First-principles data

clean Rh(111), C atom (in C2H6NSi; bonded to 3 H and N; one of 2 alike) of reacted SiH3(NMe2) (split into C2H6NSi (on Rh) and 3 × H (on Rh)), coverage 1.01 per nm² | RPBE ΔSCF on r2SCAN+rVV10 geometries (remark: its lab check passed, but had no case like this; other products may be lower; the hole is probably overscreened in this small cell; a charge-transfer final state, so the main line may lie higher) | carbon 1s electron binding energy below the Fermi level after calibration against a single experimental peak 285.86 eV
Si-I, F_i–Zn_Si center, charge 0, spin 1/2, about Cs symmetry, nucleus: Si with 4 Si at 2.35 to 2.36 Å, 5.77 Å from the atom with the most spin | DD-PBE0 on HSE06 geometries (remark: the isotropic part lacks core polarization) | ²⁹Si Fermi contact term -9.49 MHz | ²⁹Si anisotropic HFCC A_aniso (A∥ = A_iso + 2A_aniso) -1.89 MHz
reaction Ta(N(CH3)2)2N* + H* → Ta(N(CH3)2)N* + HN(CH3)2* on N-terminated ε-TaN(10-11) | r2SCAN+rVV10//rev-vdW-DF2 (remark: the same calculation in rev-vdW-DF2 missed its lab check; the saddle is only one stage's, and another may be higher; DFT didn't follow the whole path) | transition-state energy relative to the separately adsorbed reactants 2.39 eV
CuAl2 (I4/mcm), Ti-C pair (Ti on Al's site and interstitial C), θ phase structure, 96-site supercell, 2.01 Å apart, sharing 2 host neighbours, C beside 2 Al and 2 Cu | r2SCAN meta-GGA (remark: not checked against measurements; the interaction reaches far, so further shells and periodic images may matter) | Eb (positive if bound) 0.126 eV